DFT results

wurtzite zinc oxide | mBJ | calculated energy gap 2.6 eV [experiment: band gap 3.44 eV (0 K, direct)]
B2Sc3N5 (R3m) | PBEsol (remark: doubtful) | conduction-band effective mass 1.61 m_0
In3Ga2B2P7 (R3m, no. 160) | GFN1-xTB (tight binding) | volume 21 Å³ per atom
ordered Hf0.5Zr0.5GeAs (P4mm, no. 99) | HSE06 | volume 19 Å³ per atom
Rb3CuI2 (Immm) | HSE06 | maximum distance from Rb to its first-shell neighbors 3.720 angstrom
Zr2AgAl (P4/mmm, no. 123), +0.5% axial strain in the [110] direction | MS-B86bl | mean Fermi speed 3.605 10⁵ m/s | elastic strain energy 0.101 meV per atom | tension-positive uniaxial stress 0.525 GPa
SrPtAl2 (R3m, no. 160) | PBEsol | directionally averaged resistivity–mean free path product 15.43 10⁻¹⁶ Ω m² | basal-plane ρλ 15.11 10⁻¹⁶ Ω m² | Voigt-Reuss-Hill Poisson ratio ν_VRH 0.265 | longitudinal wave velocity of the polycrystalline aggregate 4.375 km s⁻¹ | S-wave velocity of the polycrystalline material 2.474 km s⁻¹ | θD from elastic constants 288.0 K
Ba2YTaO6 (C2/m) | r2SCAN (remark: doubtful) | conduction-band effective mass 0.66 m_0